Li2AlInSeS3 (P1, triclinic) by optB88-vdW (remark: doubtful: it includes the strain energy of another functional's geometry) -> ΔE_mix vs. C2 Li2Al2SeS3 and C2 Li2In2SeS3 -0.479 meV/atom